We ran r²SCAN+rVV10+SOC on rhombohedral MgCd4SSe4 in R3m and found that its calculated band gap is 1.16 eV.

We ran B3PW91 on tetragonal Zn2SnSiSb4 in I-4 and found that its calculated band gap is 1.12 eV.

When GaBrI2 in P-1 (at 4 GPa) is calculated with rVV10, the calculated band gap is 1.05 eV.

When trigonal SnGe12Si3 in P3m1 is calculated with r²SCAN+SOC, the calculated band gap is 0.00 eV.

When Hf5Cd in P4/mmm (+1% uniaxial strain along [100]) is calculated with r²SCAN+SOC, the calculated band gap is 0.00 eV.

We ran CAM-B3LYP on trigonal Ga2NP in P3m1 and found that its calculated band gap is 2.45 eV.

When rhombohedral YAl2CNO in R-3m (lattice fixed to that of ScAl2CNO) is calculated with HISS, the calculated band gap is 1.12 eV.

We ran DFT (PBEsol) on RbAgTl2BrCl3 in Pm (on the lattice of RbKTl2BrCl3) and found that its calculated band gap is 2.33 eV.

We ran hybrid DFT (HSE06) on orthorhombic CrAu2 in Fmmm and found that its calculated band gap is 0.00 eV.

We ran AM05 on rhombohedral Ga3Al2P2Sb3 in R3m (ε_biax = +0.5% in the (0001) plane) and found that its calculated band gap is 0.23 eV.

When hexagonal ZnAg6Al in P-6m2 (lattice fixed to that of MgAg6Al) is calculated with r²SCAN+D3(BJ), the calculated band gap is 0.00 eV.

When orthorhombic HfTiZn4 in Pmmm is calculated with hybrid DFT (HSE06), the calculated band gap is 0.00 eV.

When tetragonal Mg2CdZnO4 in P-4m2 (ε_biax = +3% in the (001) plane) is calculated with hybrid DFT (HSE06), the calculated band gap is 2.91 eV.

We ran hybrid DFT (HSE06) on orthorhombic Ga3AlSb4 in Pmm2 and found that its calculated band gap is 1.01 eV.

We ran hybrid DFT (HSE06) on orthorhombic LuGeNO2 in Imma and found that its calculated band gap is 2.95 eV.

We ran hybrid DFT (HSE06) on Nb3W2Mo in Amm2 and found that its calculated band gap is 0.00 eV.